Calculations on Pb4FeSb6S14 (P21/c) with r2SCAN+D4 yield a computed Eg^dir of 0.88 eV.
Calculations on CoBaF4 (#36) with r2SCAN+rVV10 yield a computed Eg^dir of 1.88 eV.